First-principles data

HSE06-D3(BJ)//r2SCAN+rVV10 run on (110) surface of CuCl, reaction Cu* + Cl* + H(Me2amd)(g) → Cu vacancy + Cu(Me2amd)(g) + HCl(g) (Me2amd = N,N'-dimethylacetamidinate) at a top Cu atom (originally bonded to 3 Cl), 1.60 nm² cell (remark: r2SCAN+rVV10 missed its lab check on which materials etch; the whole slab distorted, so it may not be the real surface) finished: overall reaction energy per atom removed = 3.95 eV